* Fe3NiB2 (Fmm2): DFT-PBEsol ΔHf -0.34 eV per atom